When ScInCrF$_{6}$ [C2] is calculated with r2SCAN+U shifted to the HSE06 gap, the refractive index at 589 nm (at 3° from c) is 1.58, the refractive index at 589 nm (along b) is 1.59 and the refractive index at 589 nm (nearly perpendicular to the bc plane) is 1.60.
When Ta$_{5}$W$_{4}$Rh [P4/mmm] is calculated with DFT-r2SCAN, the bulk modulus is 258 GPa.
We ran DFT-r2SCAN on Nb$_{3}$V$_{2}$W$_{2}$ [C2/m] and found that its mean Bader basin volume (Nb) is 16.4 Å³, its mean Bader basin volume (V) is 12.3 Å³ and its mean Bader basin volume (W) is 19.3 Å³.
We ran r2SCAN+U on CoMn$_{3}$O$_{8}$ [R-3m] and found that its effective density of valence states at 300 K is 1.3e+21 per cm³, its distance to the next valence band of its spin is 0.00 eV and its distance to the valence top of the other spin is 0.11 eV.
When K$_{7}$SrLu$_{2}$B$_{15}$O$_{30}$ [R32] is calculated with DFT-HSE06, the computed least direct gap is 6.22 eV, the computed band gap with spin-orbit coupling is 6.18 eV and the computed least direct gap with spin-orbit coupling is 6.18 eV.
When BaPt$_{4}$In [F-43m] is calculated with DFT-r2SCAN, the mean Bader charge (Ba) is 1.22 e, the mean Bader charge (Pt) is -0.49 e and the mean Bader charge (In) is 0.72 e.
We ran DFT-HSE06 on FrCoF$_{4}$ [P-1] and found that its computed least direct gap is 4.09 eV and its computed band gap with spin-orbit coupling is 4.06 eV.
We ran DFT-r2SCAN on Ho$_{2}$UN$_{4}$ [Pbam] and found that its formation energy is -1.88 eV per atom.